Computed values

crystal, space group, system, method, bulk modulus [GPa], experiment
InSc2AlO6, R3, -, MACE-MPA-0 (machine-learned potential), 174, -
AgAlSeS, "P-4, #81", 2/2 SL, PET-OMAD-S (machine-learned potential), 64, -
BaLaAl2Si2, "P6/mmm, #191", 2/2 SL, PET-OMAD-S (machine-learned potential), 50, -
WGeSi, "I4mm, #107", -, MACE-MPA-0 (machine-learned potential), 214, -
Hf2ZrCBN, "Pm, #6", 1/1 SL, PET-OMat-S (machine-learned potential), 206, -
Hf2Zr2CN3, Cm, 4 + 4 superlattice, PET-OMat-S (machine-learned potential), 237, -
SnSiO4, F-43m, -, rigid-ion Morse (force field), 97, -
MgCd3Se2S2, "P-42m, #111", 2/2 SL, MACE-MPA-0 (machine-learned potential), 45, -
MgSiS3, "Cc, #9", -, DFT-PBEsol, 27, -
ScInB2O6, "R32, #155", 2/2 SL, MACE-MPA-0 (machine-learned potential), 150, -
HfZrCN, "P-6m2, #187", 2/2 SL, MACE-MPA-0 (machine-learned potential), 237, -
Al2Ga2SbAs3, "P3m1, #156", 2/2 SL, DFT-PBEsol, 65, -
ZrTaW, "Imma, #74", -, EAM (force field), 183, -
TaAsP, "P4/mmm, #123", 1/1 SL, PET-OMAD-S (machine-learned potential), 160, -
MoWS2Se2, "P-6m2, #187", 1/1 SL, PBE+D3(BJ), 61, -
Th2N2BrCl, "P21/m, #11", 2/2 SL, DFT (r2SCAN), 66, -
Cs2LiBi, "Cmcm, #63", -, PET-MAD-S 1.6 (machine-learned potential), 10, -
Zn4SeSTe2, "P3m1, #156", 1/1 SL, PET-OMat-S (machine-learned potential), 51, -
Zn4TeSeS2, "Cm, #8", 1/1 SL, Stillinger-Weber (force field), 86, -
SnGeS2Se2, "P3m1, #156", 1/1 SL, PBE+D3(BJ), 36, -
BaSrCl4, Pmmn, 2 + 2 superlattice, DFT-PBE, 32, -
Al4SbAsBi2, "P-4m2, #115", 1/1 SL, MACE-MPA-0 (machine-learned potential), 51, -
SiGe, "I-4m2, #119", 3/3 SL, GFN1-xTB (tight binding), 78, -
Y2Al2SiGe, "C2/m, #12", 2/2 SL, PET-OMAD-S (machine-learned potential), 86, -
Cd2Zn2S3Te, "Pmm2, #25", -, PET-MAD-S 1.6+D3(BJ) (machine-learned potential), 61, -
BInP2, "P-4m2, #115", -, PET-MAD-S 1.6 (machine-learned potential), 102, -
TaWSi2C4, "I-4, #82", 1/1 SL, PET-OMAD-S (machine-learned potential), 213, -
NbCrAlC, P63mc, -, PET-OMat-S (machine-learned potential), 155, -
Y3Ge2F, "P-4m2, #115", -, PET-MAD-S 1.6 (machine-learned potential), 68, -
HfTiN2, "C2/m, #12", -, PET-OMat-S (machine-learned potential), 251, -
FePt2Ni, "Pmmm, #47", -, EAM (force field), 212, -
2H-GaAs, -, -, DFT-PBEsol, 71, "GaAs (phase not stated): bulk modulus 78.4 GPa (single crystal, 77.4 K, from single-crystal elastic constants)"